First-principles data

Task: estimate the DFT-r2SCAN result for Zn2OSe [I-42d].
Answer: calculated VBM–CBM gap 1.15 eV